Q: What does r²SCAN+U and HSE06 give for cryolite-type Na3CrF6?
A: The electronic part of the relative permittivity (ε_el) is 1.99, the ε_ion is 4.45, the optical index n is 1.41, the Δn is 0.004, the sub-gap reflectivity R is 0.029 and the optical polarizability is 7.19 Å³ per formula unit.

Q: What does HSE06 give for Cu2ZnSiSe4 [I-4]?
A: The electronic part of the relative permittivity (ε_el) is 7.23, the optical index n is 2.69, the Δn is 0.000, the sub-gap reflectivity R is 0.210 and the optical polarizability is 27.3 Å³ per formula unit.

Task: estimate the HSE06 result for monoclinic zinc beryllium sulfide (ZnBeS2) [Cm].
Answer: electronic part of the relative permittivity (ε_el) 5.07, optical index n 2.25, Δn 0.026, sub-gap reflectivity R 0.148 and optical polarizability 9.26 Å³ per formula unit

Task: estimate the r²SCAN result for trigonal KCdZn2(BO3)2F [P-31c].
Answer: electronic part of the relative permittivity (ε_el) 2.85, ε_ion 4.73, optical index n 1.69, Δn 0.127, sub-gap reflectivity R 0.065 and optical polarizability 15.0 Å³ per formula unit

Q: What does HSE06 give for Ca2CoF6 [P21/c]?
A: The electronic part of the relative permittivity (ε_el) is 2.12, the optical index n is 1.46, the Δn is 0.023, the sub-gap reflectivity R is 0.034 and the optical polarizability is 8.02 Å³ per formula unit.

Q: What does r²SCAN give for monoclinic Ga2Ge2O7 [P21/c]?
A: The electronic part of the relative permittivity (ε_el) is 3.35, the ε_ion is 7.92, the optical index n is 1.83, the Δn is 0.009, the sub-gap reflectivity R is 0.086 and the optical polarizability is 13.8 Å³ per formula unit.

Q: What does r²SCAN and r²SCAN+rVV10 give for P2S7 [P-1]?
A: The electronic part of the relative permittivity (ε_el) is 5.11, the ε_ion is 1.04, the optical index n is 2.26, the Δn is 0.361, the sub-gap reflectivity R is 0.149 and the optical polarizability is 29.6 Å³ per formula unit.

Q: What does HSE06 give for K3VO3S [P21/m]?
A: The electronic part of the relative permittivity (ε_el) is 2.84, the optical index n is 1.69, the Δn is 0.097, the sub-gap reflectivity R is 0.065 and the optical polarizability is 15.0 Å³ per formula unit.